Calculated properties

Within LAK on r2SCAN geometries, an In atom (bonded to 5 O at 2.04 to 2.24 Å) (the higher in coupling of 2 such) in amorphous InGaZnO$_4$ quenched at 270 K/ps (defect-free, melt-quenched sample 3) (remark: such values missed their lab check, which had only other elements; a learned potential made the glass) is found to have a quadrupole coupling C_Q of ¹¹⁵In of 355 MHz.